Calculated properties

formula	functional	remark	density of states within about 0.4 eV of the Fermi level [states/eV per atom]
fcc palladium	SCAN	doubtful	1.569